Simulation summary

crystal	space group	case	functional	remark	result
dehydrated a-SiO2 (strained, exposed Si sites, 1.4 free OH nm⁻²)	-	C atom (bonded to H, O and C) of intact adsorbed butanal, coverage 0.69 × 10¹⁴ cm⁻²	r²SCAN ΔSCF on r²SCAN+rVV10 geometries	its lab check passed, but had no case like this; one small patch, and a learned potential made the glass; the surface is metastable, as it has a lower form; at best metastable, as a reacted form is lower; less sure, as electrons probably drifted into a level that the hole pulls down	E_B(C 1s) (adsorbate-free surface E_vac = 0, calibrated to one experimental line) 294.49 eV
cubic rocksalt (B1) AlN with 25% chromium substitution on the cation sublattice	-	unstressed, disorder represented by a single Al36Cr12N48 quasirandom cell	HSE06 on r²SCAN+rVV10 geometries	this method missed its lab check; an electronic state is unsure	computed band-gap energy (counting any defect levels) 2.90 eV
Zr substituting for Hf at the 180° domain wall on (110) in ferroelectric orthorhombic (Pca2_1) Hf0.5Zr0.5O2	-	with the tetragonal pattern reversed and the polar layers in register, cations ordered in planes that alternate along c, charge 0, defect at (0, 0, 0) of the non-polar parent's cell, one defect per 74 Å² of wall, wall moving with oxygen crossing the cation plane	LDA on r²SCAN+rVV10 geometries	not checked against measurements; depends on the cell's width	easier-direction activation barrier for a domain-wall step across the defect 0.210 eV; energy barrier for the domain wall to step through the defect in the harder direction 0.210 eV; highest overall energy barrier for domain-wall motion past the defect in the easier direction 0.258 eV; ΔE_barrier for the DW to pass the defect, overall, harder direction 0.259 eV; activation energy for motion of an equal area of pristine domain wall 0.257 eV
the gas-phase dissociative electron attachment e⁻ + Hhfac → CF3C(OH)CC(O)CF3⁻ + H	-	parent molecule: hexafluoroacetylacetone (enol)	B2GP-PLYP-D3(BJ)//ωB97X-D3(BJ)	not checked against measurements	reaction threshold energy from thermochemistry at 0 K 1.69 eV
electron-impact cracking of SiHF2I gas to SiF2I⁺ + H + 2e⁻	-	-	ωB97M-V//ωB97X-D3(BJ)	not checked against measurements	reaction threshold energy from thermochemistry at 0 K 12.03 eV
the reaction Co(iPr-amd)2(g) + 2/3 Si3H8(g) → CoSi2(s) + 2 CH3CCH(g) + 4 CH3CN(g) + C2H4(g) + 23/3 H2(g)	-	iPr-amd: N,N'-diisopropylacetamidinate	RPBE//rev-vdW-DF2	this method missed its lab check, putting depositions too far uphill	reaction energy from total electronic energies 6.49 eV; reaction free energy ΔG(T = 200 °C, p_i = 1 bar for each gas) -4.22 eV; reaction free energy ΔG(T = 300 °C, p_i = 1 bar for each gas) -6.08 eV; reaction free energy ΔG(T = 400 °C, p_i = 1 bar for each gas) -7.94 eV
gas-phase reaction SiH3(NHEt) → SiH3 + NHEt	-	-	PBE0-D3(BJ)	not checked against measurements	bond dissociation enthalpy at 298 K 380.4 kJ mol⁻¹; reaction entropy at 298 K and 1 bar 160 J/(mol K)
Nb7P4	#12	-	rev-vdW-DF2	not checked against measurements	ΔG_f(200 °C) in the harmonic approximation, relative to solid Nb and black P -0.869 eV/atom; ΔG_f(300 °C) in the harmonic approximation, relative to solid Nb and black P -0.863 eV/atom; ΔG_f(400 °C) in the harmonic approximation, relative to solid Nb and black P -0.857 eV/atom
WC-type NbN	-	r2SCAN-optimized geometry	PBEsol + Boltzmann transport with a constant mean free path	the same calculation in r2SCAN missed its lab check	effective carrier density derived from the magnitude of the averaged Hall coefficient at 295 K 0.232 ×10²² cm⁻³; μ_H(295 K) per nm of mean free path 4.46 cm2/V·s
bare GaAs(110) surface	-	C atom (bonded to 3 H and C) of intact adsorbed EtSH, coverage 0.74 × 10¹⁴ cm⁻²	PBEsol ΔSCF on r²SCAN+rVV10 geometries	not checked against measurements	ΔE_B(C 1s) relative to C bonded to 3 H and C in C2H5SH(g) -0.62 eV
one Fe adatom on Si(111):H (one H on each surface Si)	-	-	DFT (PBEsol)	the same calculation in r2SCAN+rVV10 missed its lab check on metal adatoms; the adatom is metastable, as it's lower once it enters or rearranges the surface; it lies within the top layers, so is no ordinary adatom	E_ad, free-atom reference (negative for exothermic adsorption) -3.728 eV
the gas-phase addition MoO2Br2 + SiH4 → MoH(O)(SiH3O)Br2	-	-	ωB97M-V//ωB97X-D3(BJ)	not checked against measurements	singlet TS enthalpy relative to isolated reactants (T = 298 K) 86.6 kJ mol⁻¹
1,2,4-triazole adsorbed on amorphous Si3N4 with 4.3 NH2 and 4.3 NH per nm²	-	non-dissociative adsorption, θ = 0.86 nm⁻²	RPBE-D3//r²SCAN+rVV10	not checked against measurements; one small patch, and a learned potential made the glass; the surface is metastable, as it has a lower form	electronic adsorption energy ΔE_ads, exothermic negative -1.03 eV
additional F atom in a-WSi2	-	most favorable site in a single supercell, 1.73, 2.36 and 2.45 Å from nearby Si atoms, zero-point energy not included	PBEsol on rescaled r²SCAN geometries	not checked against measurements; a learned potential made the glass	absorption energy per atom at the most stable site relative to F2 gas -2.65 eV
amorphous phase of In-Ga-Zn-O with 2:1:1 cation stoichiometry	-	Zn atom (bonded to 4 O; 3.98 Å from the defect) at an O vacancy holding one H (charge -1; as H on metal; the missing O was bonded to 3 In and 1 Zn; nearest metals Zn at 1.8 Å, In at 2.2 Å, In at 2.7 Å, In at 2.8 Å and In at 3.4 Å)	r2SCAN meta-GGA	such values missed their lab check; a learned potential made the glass; it may ionize in a larger cell; metals trap two of the electrons, and in HSE06 such forms are almost never as stable as charge +1	electric quadrupole interaction constant C_Q(⁶⁷Zn) -22.2 MHz; asymmetry parameter η of the electric field gradient tensor 0.72
single N-for-O substitution in an amorphous InGaZnO4 model obtained by cooling at 270 K ps⁻¹	-	O position, pre-defect bond distances (Å): 1.83 (Ga), 2.02 (Zn), 2.14 (In), 2.21 (In)	HSE06 hybrid DFT	a learned potential made the glass; not checked against measurements, and a related check on crystals missed; one site in one model	transition level (1+/1-) above E_v 1.40 eV